First-principles data

Cu2GaInO4 in P-3m1 by MACE-MPA-0 (machine-learned potential) => minimum optical phonon frequency ω_min at the Γ point (imaginary modes negative) 44.70 cm^-1
MgZnSSe in P3m1 by PBEsol => minimum optical phonon frequency ω_min at the Γ point (imaginary modes negative) 55.90 cm^-1
GeSi3 in R3m, +1% biaxial strain in the (0001) plane by GFN1-xTB (tight binding) => minimum optical phonon frequency ω_min at the Γ point (imaginary modes negative) 79.56 cm^-1
scandium niobium silicide ScNbSi2 in Pmn21 by PBEsol => minimum optical phonon frequency ω_min at the Γ point (imaginary modes negative) 154.8 cm^-1
cubic perovskite lead metastannate by r2SCAN => minimum optical phonon frequency ω_min at the Γ point (imaginary modes negative) -105.8 cm^-1
Ta2As3P in Cm, -2% uniaxial strain along [001] by PET-OMat-S (machine-learned potential) => minimum optical phonon frequency ω_min at the Γ point (imaginary modes negative) 106.0 cm^-1
magnesium cadmium tin oxide MgCd2SnO4 in Amm2 by MACE-MPA-0+D3(BJ) (machine-learned potential) (remark: doubtful: it relaxed to a cell whose proportions differ from the given one's by over 8%) => minimum optical phonon frequency ω_min at the Γ point (imaginary modes negative) 32.61 cm^-1
B4N3P in Pmm2 by PBE+D3(BJ) => minimum optical phonon frequency ω_min at the Γ point (imaginary modes negative) -197.6 cm^-1